DFT results

According to HSE06 hybrid DFT, Co on Si's site in zinc-blende SiGe (space group F-43m) (an ordered alloy, charge -1, spin 1, about Cs symmetry, nucleus: Si with 4 Ge at 2.39 to 2.41 Å, 3.96 Å from the atom with the most spin) (remark: the isotropic part lacks core polarization) has an isotropic ²⁹Si hyperfine coupling a of -8.64 MHz and an axial ²⁹Si hyperfine coupling b (A∥ = a + 2b) of -0.84 MHz. According to HSE06 ΔSCF on r²SCAN geometries, Ti on Zr's site next to interstitial F in monoclinic ZrO2 (space group P21/c) (charge -1, atom: Ti with 7 O at 1.86 to 2.56 Å, part of the defect) (remark: such values missed their lab check, which had only other elements) has a core-level Ti 2p binding-energy shift (relative to Ti on Zr's site at charge 0) of -0.31 eV. According to rev-vdW-DF2, the reaction [CH3][N]1[Si]2[N]([CH3])[C]12[CH3]* → cyclo[C(CH3)(NCH3)N(CH3)Si]* on Ni(111) (remark: this method missed its lab check; further bonds break past the saddle; the top lies below the separated reactants or products) has an activation barrier from the adsorbed reactant of 0.59 eV. According to HSE06 on r²SCAN geometries, an O vacancy holding one H (charge 0; as H on metal; the missing O was bonded to 1 Ga and 2 Zn; nearest metals Ga at 1.9 Å, Zn at 2.0 Å, Zn at 2.3 Å, In at 2.8 Å and Zn at 3.5 Å) in amorphous indium gallium zinc oxide with an atomic ratio of In:Ga:Zn = 1:1:4 (remark: not checked against measurements; a learned potential made the glass; it may ionize in a larger cell; this form is never the stable one in HSE06) has a standard deviation of the whole ESR pattern from In, Ga and H hyperfine splittings of 509.3 mT, a standard deviation of the whole ESR pattern from In, Ga and H hyperfine splittings (without the nucleus that adds most) of 5.9 mT and a participation ratio of the spin (as a share of a cell of about 160 atoms) of 0.028. At the HSE06 hybrid DFT level, Sc on Si's site next to interstitial O in 4H-SiC (space group P63mc) (4H polytype, charge +1, spin 1, on the quasi-cubic site of Si, about C1 symmetry, nucleus: Si with 4 C at 1.83 to 1.88 Å, 1.83 Å from the atom with the most spin, mean of 2 alike) (remark: the ground state is unsure; the isotropic part lacks core polarization) shows a principal ²⁹Si hyperfine value (smallest in size) of 12.8 MHz, a principal ²⁹Si hyperfine value (middle in size) of 13.5 MHz and a principal ²⁹Si hyperfine value (largest in size) of 13.9 MHz. According to r²SCAN+rVV10, the reaction SiH2Cl2(g) → SiHCl2* + H* (dissociative adsorption; SiHCl2 goes to the B atom and H to the Ge atom) at the two atoms of one dimer (bare Ge and bare B) on 2×1 reconstruction of the clean Ge(001) surface (lateral cell area of 2.56 nm²) (remark: one fragment hasn't reached its own site; other bonds change too) has a zero-point correction to the reaction energy (from the separated reactants to the product) of -0.01 eV. According to r2SCAN meta-GGA, Ar bound to the Ti vacancy in Ti2N (dititanium nitride) (space group No. 136) (remark: not checked against measurements) has a log10 of the vacancies per host atom needed to trap half of the Ar (100 °C) of -50.2, a log10 of the vacancies per host atom needed to trap half of the Ar (400 °C) of -28.0 and a log10 of the vacancies per host atom needed to trap half of the Ar (800 °C) of -17.7. According to TASK on r²SCAN geometries, MgZnO2 (Pmc21) with Ta on 6.25% of the Mg sites (1.3×10²¹ cm⁻³) (ordered alloy, periodic array of neutral dopants, at the undoped r2SCAN lattice, site symmetry 1, no spin-orbit coupling) (remark: the same calculation in HSE06 missed its lab check; another form is close in energy, and other methods may prefer it) has a rise of the absorption edge (undoped host with as many electrons in rigid bands) of 1.032 eV, an optical effective mass (undoped host with as many electrons in rigid bands) of 0.515 m_e and a unscreened plasma energy (undoped host with as many electrons in rigid bands) of 1.88 eV. According to r²SCAN+rVV10//rev-vdW-DF2, the reaction Si3H8* + F* → SiH3SiH2SiH2* + HF* on Si/Ti-terminated C54-TiSi2(131) (axes a < b < c) (remark: the same calculation in rev-vdW-DF2 missed its lab check; only an estimate, as no saddle converged; further bonds break past the saddle) has an activation barrier from the separately adsorbed reactants of 2.14 eV. According to optB86b-vdW on r²SCAN geometries, Sc on Ni's site in Ni3Si (space group Pm-3m) (remark: not checked against measurements) has a solution energy (against bulk Sc and bulk Ni) of 0.24 eV. According to harmonic transition-state theory on optB88-vdW//rev-vdW-DF2, the surface reaction CH3CH2I* → CH2CH2I* + H* over Rh(111) at a Me-amd coverage of 2.5 per nm² (1.57 nm² cell, Me-amd: N,N'-dimethylacetamidinate) (remark: the same calculation in rev-vdW-DF2 missed its lab check on clean surfaces' barriers; may be too fast, as any rise to the separated fragments isn't counted; a reactant or product has no intact minimum) has a log10 of the forward rate constant in s⁻¹ (200 °C) of 3.6, a log10 of the forward rate constant in s⁻¹ (300 °C) of 5.1, a log10 of the forward rate constant in s⁻¹ (400 °C) of 6.3 and a log10 of the reaction probability per collision from the gas (300 °C, if the layer doesn't block it) of -1.7. At the RPBE at r²SCAN's lattice level, Sc on Al's site next to interstitial N in wurtzite AlN (space group P63mc) (charge +2, C1 but nearly Cs symmetry, local vibrational mode: the only one, mainly a stretch of N-N) shows a harmonic wavenumber of 1751 cm-1. According to r²SCAN+rVV10, the band of the Al-O stretch of O bonded to two Al and Ru (mixed with the Ru-O stretch of O bonded to two Al and Ru; one mode per cell) at the reacting site after the step O-H* + RuCp2 → O-Ru(C5H5)* + CpH on hydroxylated α-Al2O3(0001) (15.3 bridging OH/nm²) (A_cell = 1.4 nm²) (remark: not checked against measurements; the product may have lower forms) has an infrared intensity (per cell, field normal to the surface) of 35 km/mol. According to BEEF-vdW on rev-vdW-DF2 geometries, an ordered monolayer of the phosphonic acid C6H2F5O3P (R-PO(OH)2 → RPO3H* + ½ H2, R = pentafluorophenyl) on bare Ta(110) substrate (molecular coverage 3.26 nm⁻², 2 per periodic cell) (remark: not checked against measurements) has a reaction energy per molecule (from the uncoated surface and the gas, negative if favourable) of -3.11 eV and a work function of the uncoated surface of 4.99 eV. At the rev-vdW-DF2 level, the band of the Si-H stretch of SiH bonded to two Cl and Si (one mode per cell) at the reacting site after the step SiHCl3(g) → SiHCl2* + Cl* (at the two atoms of one dimer (bare Si and bare Si)) on otherwise Cl-passivated Si(001)-(2×1) surface (A_cell = 2.4 nm²) (remark: the product may have lower forms) shows a mean length of the stretching bonds of 1.489 Å. According to r2SCAN meta-GGA, manganese-doped germanium (Fd-3m) with a substitutional dopant concentration of 6.8×10²⁰ cm⁻³ (1.56 at.%) (periodic dopants in the neutral charge state, undoped r2SCAN lattice vectors, spin-orbit effects omitted, bottom of the conduction band taken at L) (remark: not checked against measurements; its carriers are neither clearly free nor bound) has a magnetic moment per dopant of 3.09 μB, a magnetic moment on Mn of 3.74 μB and a magnetic moment on Mn's neighbors of -0.38 μB. At the r²SCAN+rVV10 with HSE06 band edges level, nickel incorporated on the aluminum sublattice (Ni_Al) in ordered Ga0.5Al0.5Sb (space group No. 115) (ordered alloy) (remark: unreliable, as a larger cell changes the relaxation energy greatly; this method missed its lab check on levels) shows a relaxation energy (electron capture at charge 0) of 0.15 eV and a mean phonon energy (electron capture at charge 0) of 16 meV. According to HSE06 on r²SCAN geometries, an O atom (neighbours Ga at 1.80 Å (which has 4 O), Zn at 1.88 Å (3 O), Zn at 1.93 Å (4 O); 2.96 Å from the defect) at an O vacancy holding one H (charge +1; as H on metal; the missing O was bonded to 2 Ga and 1 Zn; nearest metals Zn at 1.9 Å, Ga at 2.0 Å, Ga at 3.1 Å, Zn at 3.3 Å and Zn at 3.5 Å) in amorphous gallium-zinc oxide (1:1 Ga:Zn) (remark: such values missed their lab check; a learned potential made the glass) has a quadrupole coupling C_Q of ¹⁷O of 4.51 MHz and a field-gradient asymmetry η of 0.34. According to rev-vdW-DF2, an ordered monolayer of the carboxylic acid C3H6O2 (R-COOH → RCOO* + ½ H2, R = ethyl) on pristine (110) face of NiAl (remark: not checked against measurements; a small difference, which magnifies errors) has a reaction energy per added molecule (on going from 3.46 to 4.33 per nm², negative if favourable) of -1.7 eV. At the transition-state theory with Eckart tunneling on PW6B95-D3(BJ)//ωB97X-D3(BJ) level, the gas-phase conversion of Mo(CH3O)F5 to Mo(CH3O)2F4 via protonolysis by CH3OH with release of HF (remark: the same calculation in ωB97M-V missed its lab check on rates) shows a log10 of the rate constant in cm³ molecule⁻¹ s⁻¹ (100 °C, high-pressure limit) of -21.4, a log10 of the rate constant in cm³ molecule⁻¹ s⁻¹ (200 °C, high-pressure limit) of -20.1, a log10 of the rate constant in cm³ molecule⁻¹ s⁻¹ (300 °C, high-pressure limit) of -19.3 and a log10 of the rate constant in cm³ molecule⁻¹ s⁻¹ (400 °C, high-pressure limit) of -18.7. At the LAK on r²SCAN geometries level, a Zn atom (bonded to 4 O; 2.08 Å from the defect) at an O vacancy with one H 3.8 Å away (charge -1; as H on metal; the missing O was bonded to 2 Ga and 1 Zn; the metals nearest to the vacant site are Zn at 1.7 Å, Ga at 1.8 Å, Zn at 2.1 Å, Zn at 2.4 Å and Zn at 2.8 Å) in amorphous gallium-zinc oxide (1:2 Ga:Zn) (remark: such values missed their lab check; a learned potential made the glass; metals trap two of the electrons, and in HSE06 such forms are almost never as stable as charge +1) shows a quadrupole coupling C_Q of ⁶⁷Zn of 11.6 MHz. According to RPBE, TiB2 (titanium diboride) (space group No. 191) (AlB2-type, (0001)[1-100] shear, other stress components relaxed) has a true shear stress (at 21% shear strain) of 39.1 GPa, a true shear stress (at 24.5% shear strain) of 41.4 GPa, a true shear stress (at 28% shear strain) of 42.6 GPa, a true shear stress (at 31.5% shear strain) of 42.4 GPa and a true shear stress (at 35% shear strain) of 41.3 GPa. At the r2SCAN meta-GGA level, In (indium metal) (space group No. 139) (body-centred tetragonal structure, in shear on (011) along [11-1], other stresses relaxed) (remark: this method missed its lab check; in r2SCAN the structure is unstable, or nearly so, even before it's strained; so low a stress is rough, and there may be a later peak; the functionals may not fail in the same way; earlier instabilities weren't tested) shows an ideal shear strength (first peak of the true stress) of 0.13 GPa and a ratio of the ideal strength to the shear modulus of 0.027. At the HSE06 hybrid DFT level, As on N's site next to Li on Ga's site in wurtzite GaN (space group P63mc) (charge +1, spin 1/2, about C1 symmetry, nucleus: Ga with 3 N at 1.91 to 1.94 Å and 1 As at 2.46 Å, 2.46 Å from the atom with the most spin) (remark: a lower, rearranged state exists; the isotropic part lacks core polarization) shows an isotropic ⁶⁹Ga hyperfine coupling a of 38.7 MHz and an axial ⁶⁹Ga hyperfine coupling b (A∥ = a + 2b) of 17.4 MHz. According to r²SCAN molecular dynamics, one impact of a neutral 15 eV Ar atom on uncovered MgO(100) substrate (θ = 0°, impact point 0.1 Å from the topmost atom, O, trajectory 0.09 Å from top-level O and 0.10 Å from Mg lying 2.1 Å beneath the top, T = 0 K, at the instant of maximum force on the projectile) (remark: one trajectory, not a mean) has a force on the projectile of 15.6 eV/Å, a distance from the projectile to the nearest O atom of 1.80 Å and a depth of the projectile (below the host's highest atom, negative above it) of -1.48 Å. According to HISS, a vacant tungsten site (Va_W) in 2H-tungsten(IV) sulfide (space group No. 194) (net magnetization 0 μB (q = 0), 1 μB (q = -1)) (remark: this method missed its lab check) has a transition level above valence band (0/-1) of 0.23 eV and a transition level below conduction band (0/-1) of 1.42 eV. According to HISS, nitrogen on the oxygen site near the Al2O3/Al0.25Ga0.75N(0001) interface (a-Al2O3/Al0.25Ga0.75N(0001) Ga-face, interface 1, 2.8 Å into the a-Al2O3, site bonded to 4 Al) (remark: one site in one model; includes a wider rearrangement of the stack; its depth differs with its charge; the same calculation in HSE06 missed its lab check) has a transition level above valence band of Al0.25Ga0.75N (+2/+1) of 1.22 eV and a transition level above valence band of Al0.25Ga0.75N (+1/-1) of 2.00 eV. At the HSE06 hybrid DFT level, polar orthorhombic (Pca21) ZrO2 with Al on 3.12% of the cation sites and Cl on 1.56% of the anion sites (stress-free, one quasi-random Zr31AlO63Cl cell) (remark: not checked against measurements) shows a calculated band gap (counting any defect levels) of 5.51 eV. At the PBEsol on HSE06 geometries level, the iron–germanium complex (Fe_Ga–Ge_Ga) in β-gallia (charge 0, spin 2, on the Ga site with 4 O at a mean 1.84 Å and the Ga site with 6 O at a mean 2.00 Å, about C1 symmetry, nucleus: O with 3 Ga at 1.84 to 2.02 Å and 1 Fe at 2.19 Å, 2.19 Å from the atom with the most spin) (remark: the sign means little, as η is near 1) shows a quadrupole coupling eQVzz/h of ¹⁷O of 2.90 MHz. At the LDA on rescaled PBEsol geometries level, a kink in a ledge lying along [011] on the (100) surface plane of Cu (copper) (space group No. 225) (from the unreconstructed (29 -5 3) vicinal surface, kink spacing 10.1 Å, terrace width 9.1 Å) (remark: the same calculation in r2SCAN+rVV10 missed its lab check; not converged with the slab's thickness or the k-mesh) shows a mean distance between thermal kinks (estimated at 25 °C for independent kinks) of 62 nm and a mean distance between thermal kinks (estimated at 200 °C for independent kinks) of 6.5 nm. At the r²SCAN+rVV10 level, P_1 on clean InAs(110) (remark: not checked against measurements; one such structure, met by chance) shows an adsorption energy from the free atom, once it has entered or rearranged the surface of -2.303 eV. According to RPBE//r²SCAN+rVV10, the etch step SF6(g) → 2 F (each on 2 Hf) + SF4 (on 1 O), with the surface's O-Hf formed, and Hf-O parted (SF6 breaking its S-F bond) on bare monoclinic HfO2(001) (1.06 nm² cell) (remark: not checked against measurements; the surface is metastable, as it has a lower form) has an activation barrier (from the adsorbed state) of 0.87 eV, a transition-state energy (relative to the separated reactants) of 1.27 eV, a reverse barrier of 3.48 eV and an overall barrier (largest rise from any state to a later one) of 1.27 eV.